Computed values

Q: What does Boltzmann equation in the hybrid HSE06 give for Sc2GeTe4 [C2/m]?
A: The off-diagonal share of the lattice thermal conductivity at room temperature in an HSE06 BTE calculation is 21.73 %, the lattice thermal conductivity anisotropy κ_max/κ_min at room temperature (HSE06) is 1.33, the phonon thermal conductivity κph at room temperature in the direction of poorest heat conduction, calculated with HSE06 is 0.79 W/m·K, the mean relative phonon linewidth at room temperature (HSE06) is 6.5 % and the orientationally averaged κph at room temperature from the BTE with HSE06 force constants is 0.90 W/m·K.

Q: What does Boltzmann equation in the hybrid HSE06 give for AgCd2AlS4 [I-42m]?
A: The off-diagonal share of the lattice thermal conductivity at room temperature in an HSE06 BTE calculation is 3.14 %, the lattice thermal conductivity anisotropy κ_max/κ_min at room temperature (HSE06) is 1.04, the phonon thermal conductivity κph at room temperature in the direction of poorest heat conduction, calculated with HSE06 is 2.77 W/m·K, the mean relative phonon linewidth at room temperature (HSE06) is 2.5 % and the orientationally averaged κph at room temperature from the BTE with HSE06 force constants is 2.85 W/m·K.

Q: What does Boltzmann equation in the hybrid HSE06 give for CaSc2O4 [Fd-3m]?
A: The off-diagonal share of the lattice thermal conductivity at room temperature in an HSE06 BTE calculation is 5.42 %, the max-to-min anisotropy ratio of the phonon thermal conductivity at room temperature from HSE06 BTE calculations is 1.00, the phonon thermal conductivity κph at room temperature in the direction of poorest heat conduction, calculated with HSE06 is 14.18 W/m·K, the mean relative phonon linewidth at room temperature (BTE, HSE06) is 1.71 % and the orientationally averaged κph at room temperature from the BTE with HSE06 force constants is 14.18 W/m·K.

Task: estimate the Boltzmann equation in the hybrid HSE06 result for ZnSiAsP [I212121].
Answer: off-diagonal share of the lattice thermal conductivity at room temperature in an HSE06 BTE calculation 0.44 %, max-to-min anisotropy ratio of the phonon thermal conductivity at room temperature from HSE06 BTE calculations 1.05, lowest principal lattice thermal conductivity (LTC) at room temperature from an HSE06 phonon BTE calculation 19.27 W/m·K, mean relative phonon linewidth at room temperature (BTE, HSE06) 0.72 % and HSE06 lattice thermal conductivity κ_lat at room temperature, averaged over x, y and z 19.8 W/m·K

Task: estimate the Boltzmann equation in the hybrid HSE06 result for Bi4Ta2O11 [P-1].
Answer: off-diagonal share of the lattice thermal conductivity at room temperature in an HSE06 BTE calculation 49.52 %, max-to-min anisotropy ratio of the phonon thermal conductivity at room temperature from HSE06 BTE calculations 1.60, lowest principal lattice thermal conductivity (LTC) at room temperature from an HSE06 phonon BTE calculation 1.18 W/m·K, mean relative phonon linewidth at room temperature (BTE, HSE06) 5.69 % and HSE06 lattice thermal conductivity κ_lat at room temperature, averaged over x, y and z 1.5 W/m·K

Q: What does Boltzmann equation in the hybrid HSE06 give for stannite Cu2ZnGeS4 [I-42m]?
A: The off-diagonal share of the lattice thermal conductivity at room temperature in an HSE06 BTE calculation is 1.98 %, the max-to-min anisotropy ratio of the phonon thermal conductivity at room temperature from HSE06 BTE calculations is 1.14, the lowest principal lattice thermal conductivity (LTC) at room temperature from an HSE06 phonon BTE calculation is 7.40 W/m·K, the mean relative phonon linewidth at room temperature (BTE, HSE06) is 2.93 % and the HSE06 lattice thermal conductivity κ_lat at room temperature, averaged over x, y and z is 8.08 W/m·K.

Task: estimate the Boltzmann equation in the hybrid HSE06 result for Au3GeP7 [P2_1/m].
Answer: off-diagonal share of the lattice thermal conductivity at room temperature in an HSE06 BTE calculation 6.67 % and mean relative phonon linewidth at room temperature (HSE06) 2.1 %

Q: What does Boltzmann equation in the hybrid HSE06 give for CaV2O5 [Pmmn]?
A: The off-diagonal share of the lattice thermal conductivity at room temperature in an HSE06 BTE calculation is 5.74 % and the mean relative phonon linewidth at room temperature (BTE, HSE06) is 1.84 %.

Q: What does Boltzmann equation in the hybrid HSE06 give for HgInPSe [R3m]?
A: The off-diagonal share of the lattice thermal conductivity at room temperature in an HSE06 BTE calculation is 1.67 %, the max-to-min anisotropy ratio of the phonon thermal conductivity at room temperature from HSE06 BTE calculations is 1.67, the lowest principal lattice thermal conductivity (LTC) at room temperature from an HSE06 phonon BTE calculation is 2.04 W/m·K, the mean relative phonon linewidth at room temperature (BTE, HSE06) is 3.37 % and the HSE06 lattice thermal conductivity κ_lat at room temperature, averaged over x, y and z is 2.96 W/m·K.

Q: What does Boltzmann equation in the hybrid HSE06 give for Li2ZnSnS4 [Pc]?
A: The off-diagonal share of the lattice thermal conductivity at room temperature in an HSE06 BTE calculation is 1.62 %, the max-to-min anisotropy ratio of the phonon thermal conductivity at room temperature from HSE06 BTE calculations is 1.26, the lowest principal lattice thermal conductivity (LTC) at room temperature from an HSE06 phonon BTE calculation is 7.05 W/m·K, the mean relative phonon linewidth at room temperature (BTE, HSE06) is 1.25 % and the HSE06 lattice thermal conductivity κ_lat at room temperature, averaged over x, y and z is 7.89 W/m·K.

Task: estimate the Boltzmann equation in the hybrid HSE06 result for Nd3GdAl4O12 [Pm].
Answer: off-diagonal share of the lattice thermal conductivity at room temperature in an HSE06 BTE calculation 11.87 % and mean relative phonon linewidth at room temperature (BTE, HSE06) 2.17 %

Q: What does Boltzmann equation in the hybrid HSE06 give for LiSm2OsO6 [P21/c]?
A: The off-diagonal share of the lattice thermal conductivity at room temperature in an HSE06 BTE calculation is 11.49 % and the mean relative phonon linewidth at room temperature (BTE, HSE06) is 3.65 %.

Q: What does Boltzmann equation in the hybrid HSE06 give for Ca2FeAlPO3 [P4/nmm]?
A: The off-diagonal share of the lattice thermal conductivity at room temperature in an HSE06 BTE calculation is 6.90 % and the mean relative phonon linewidth at room temperature (BTE, HSE06) is 2.51 %.

Q: What does Boltzmann equation in the hybrid HSE06+D3 give for InAsTe3 [P21/m] (remark: relaxed again to a c axis 7% shorter than its try's)?
A: The off-diagonal share of the lattice thermal conductivity at room temperature in an HSE06 BTE calculation is 12.21 % and the mean relative phonon linewidth at room temperature (BTE, HSE06) is 3.21 %.

Q: What does Boltzmann equation in the hybrid HSE06 give for SrFeN2 [P-1]?
A: The off-diagonal share of the lattice thermal conductivity at room temperature in an HSE06 BTE calculation is 11.32 % and the mean relative phonon linewidth at room temperature (BTE, HSE06) is 2.96 %.

Q: What does Boltzmann equation in the hybrid HSE06 give for SrIn2O4 [Pnma]?
A: The off-diagonal share of the lattice thermal conductivity at room temperature in an HSE06 BTE calculation is 7.00 %, the max-to-min anisotropy ratio of the phonon thermal conductivity at room temperature from HSE06 BTE calculations is 2.09, the lowest principal lattice thermal conductivity (LTC) at room temperature from an HSE06 phonon BTE calculation is 4.57 W/m·K, the mean relative phonon linewidth at room temperature (BTE, HSE06) is 2.20 %, the orientationally averaged κph at room temperature from the BTE with HSE06 force constants is 6.39 W/m·K and the directionally averaged HSE06 κL at room temperature with 20 nm grains is 3 W/m·K.

Task: estimate the Boltzmann equation in the hybrid HSE06 result for YTi2O5 [Pmn2_1].
Answer: off-diagonal share of the lattice thermal conductivity at room temperature in an HSE06 BTE calculation 7.85 % and mean relative phonon linewidth at room temperature (HSE06) 2.0 %

Q: What does Boltzmann equation in the hybrid HSE06 give for Mg2CdZnO4 [I-42m]?
A: The off-diagonal share of the lattice thermal conductivity at room temperature in an HSE06 BTE calculation is 0.97 %, the max-to-min anisotropy ratio of the phonon thermal conductivity at room temperature from HSE06 BTE calculations is 1.68, the lowest principal lattice thermal conductivity (LTC) at room temperature from an HSE06 phonon BTE calculation is 16.63 W/m·K, the mean relative phonon linewidth at room temperature (BTE, HSE06) is 0.86 % and the HSE06 lattice thermal conductivity κ_lat at room temperature, averaged over x, y and z is 24.2 W/m·K.

Q: What does Boltzmann equation in the hybrid HSE06 give for Hf2AlN MAX phase [P6_3/mmc]?
A: The off-diagonal share of the lattice thermal conductivity at room temperature in an HSE06 BTE calculation is 0.18 % and the mean relative phonon linewidth at room temperature (BTE, HSE06) is 0.55 %.

Q: What does Boltzmann equation in the hybrid HSE06 give for Au3SnP7 [P2_1/m]?
A: The off-diagonal share of the lattice thermal conductivity at room temperature in an HSE06 BTE calculation is 6.02 % and the mean relative phonon linewidth at room temperature (HSE06) is 1.8 %.

Task: estimate the Boltzmann equation in the hybrid HSE06 result for Cu2CdSiSe2S2 [C2].
Answer: off-diagonal share of the lattice thermal conductivity at room temperature in an HSE06 BTE calculation 2.80 %, max-to-min anisotropy ratio of the phonon thermal conductivity at room temperature from HSE06 BTE calculations 1.15, lowest principal lattice thermal conductivity (LTC) at room temperature from an HSE06 phonon BTE calculation 3.23 W/m·K, mean relative phonon linewidth at room temperature (BTE, HSE06) 3.52 % and HSE06 lattice thermal conductivity κ_lat at room temperature, averaged over x, y and z 3.51 W/m·K

Task: estimate the Boltzmann equation in the hybrid HSE06 result for delafossite AgGaO2 [R-3m].
Answer: off-diagonal share of the lattice thermal conductivity at room temperature in an HSE06 BTE calculation 0.79 %, max-to-min anisotropy ratio of the phonon thermal conductivity at room temperature from HSE06 BTE calculations 1.49, lowest principal lattice thermal conductivity (LTC) at room temperature from an HSE06 phonon BTE calculation 19.04 W/m·K, mean relative phonon linewidth at room temperature (BTE, HSE06) 1.63 % and HSE06 lattice thermal conductivity κ_lat at room temperature, averaged over x, y and z 22.17 W/m·K

Q: What does Boltzmann equation in the hybrid HSE06 give for Ti2VO5 [C2/c]?
A: The off-diagonal share of the lattice thermal conductivity at room temperature in an HSE06 BTE calculation is 7.08 % and the mean relative phonon linewidth at room temperature (HSE06) is 2.2 %.

Q: What does Boltzmann equation in the hybrid HSE06 give for CuCdAlTe3 [Cm]?
A: The off-diagonal share of the lattice thermal conductivity at room temperature in an HSE06 BTE calculation is 1.05 %, the max-to-min anisotropy ratio of the phonon thermal conductivity at room temperature from HSE06 BTE calculations is 1.22, the lowest principal lattice thermal conductivity (LTC) at room temperature from an HSE06 phonon BTE calculation is 4.76 W/m·K, the mean relative phonon linewidth at room temperature (BTE, HSE06) is 1.54 % and the HSE06 lattice thermal conductivity κ_lat at room temperature, averaged over x, y and z is 5.15 W/m·K.

Task: estimate the Boltzmann equation in the hybrid HSE06 result for Ni3V2O8 [Cmce].
Answer: off-diagonal share of the lattice thermal conductivity at room temperature in an HSE06 BTE calculation 4.53 % and mean relative phonon linewidth at room temperature (BTE, HSE06) 1.66 %

Q: What does Boltzmann equation in the hybrid HSE06 give for InGaO2 [R-3m]?
A: The off-diagonal share of the lattice thermal conductivity at room temperature in an HSE06 BTE calculation is 0.98 % and the mean relative phonon linewidth at room temperature (BTE, HSE06) is 1.82 %.

Q: What does Boltzmann equation in the hybrid HSE06 give for MgZnS2 [P-4m2]?
A: The off-diagonal share of the lattice thermal conductivity at room temperature in an HSE06 BTE calculation is 0.53 %, the max-to-min anisotropy ratio of the phonon thermal conductivity at room temperature from HSE06 BTE calculations is 1.25, the lowest principal lattice thermal conductivity (LTC) at room temperature from an HSE06 phonon BTE calculation is 14.92 W/m·K, the mean relative phonon linewidth at room temperature (BTE, HSE06) is 0.94 %, the orientationally averaged κph at room temperature from the BTE with HSE06 force constants is 17.45 W/m·K and the directionally averaged HSE06 κL at room temperature with 20 nm grains is 4.56 W/m·K.

Q: What does Boltzmann equation in the hybrid HSE06 give for Cu2ZnSiSe2S2 [C2]?
A: The off-diagonal share of the lattice thermal conductivity at room temperature in an HSE06 BTE calculation is 2.00 %, the max-to-min anisotropy ratio of the phonon thermal conductivity at room temperature from HSE06 BTE calculations is 1.08, the lowest principal lattice thermal conductivity (LTC) at room temperature from an HSE06 phonon BTE calculation is 4.73 W/m·K, the mean relative phonon linewidth at room temperature (BTE, HSE06) is 2.64 % and the HSE06 lattice thermal conductivity κ_lat at room temperature, averaged over x, y and z is 4.9 W/m·K.

Q: What does Boltzmann equation in the hybrid HSE06 give for EuB2O4 [Pbcn]?
A: The off-diagonal share of the lattice thermal conductivity at room temperature in an HSE06 BTE calculation is 5.98 % and the mean relative phonon linewidth at room temperature (HSE06) is 4.7 %.

Task: estimate the Boltzmann equation in the hybrid HSE06 result for Zn4Ta2O9 [P-3c1].
Answer: off-diagonal share of the lattice thermal conductivity at room temperature in an HSE06 BTE calculation 24.38 %, max-to-min anisotropy ratio of the phonon thermal conductivity at room temperature from HSE06 BTE calculations 1.14, lowest principal lattice thermal conductivity (LTC) at room temperature from an HSE06 phonon BTE calculation 2.67 W/m·K, mean relative phonon linewidth at room temperature (BTE, HSE06) 4.77 % and HSE06 lattice thermal conductivity κ_lat at room temperature, averaged over x, y and z 2.79 W/m·K

Task: estimate the Boltzmann equation in the hybrid HSE06 result for orthorhombic Ta3N5.
Answer: off-diagonal share of the lattice thermal conductivity at room temperature in an HSE06 BTE calculation 2.78 %, max-to-min anisotropy ratio of the phonon thermal conductivity at room temperature from HSE06 BTE calculations 1.53, lowest principal lattice thermal conductivity (LTC) at room temperature from an HSE06 phonon BTE calculation 11.68 W/m·K, mean relative phonon linewidth at room temperature (BTE, HSE06) 1.78 %, orientationally averaged κph at room temperature from the BTE with HSE06 force constants 14.79 W/m·K and directionally averaged HSE06 κL at room temperature with 20 nm grains 4.8 W/m·K

Task: estimate the Boltzmann equation in the hybrid HSE06 result for BaCu2SnS4 [P3_121].
Answer: off-diagonal share of the lattice thermal conductivity at room temperature in an HSE06 BTE calculation 12.49 %, max-to-min anisotropy ratio of the phonon thermal conductivity at room temperature from HSE06 BTE calculations 1.05, lowest principal lattice thermal conductivity (LTC) at room temperature from an HSE06 phonon BTE calculation 1.49 W/m·K, mean relative phonon linewidth at room temperature (BTE, HSE06) 4.71 % and HSE06 lattice thermal conductivity κ_lat at room temperature, averaged over x, y and z 1.54 W/m·K